Computed values

1. amorphous Si₂N₂O network, reaction Si-N + CH3OH → Si-OCH3 + H-N of one molecule with one Si-N bond, at one 1.75 Å bond picked as typical, with the attacked Si bonded to 1 O and 3 N, and the leaving N to 3 Si at angles of 87° and 134° to the bond, with the molecule beside it, before it reacts: r2SCAN+rVV10 (remark: a learned potential made the glass; other bonds change too) Si···N separation of the attacked centre and the leaving atom 1.76 angstrom, distance from the molecule-derived O to the attacked Si site 3.47 angstrom, distance between the O of the molecule and the transferred H 0.98 angstrom, interatomic distance between the departing N and the migrating H 3.77 angstrom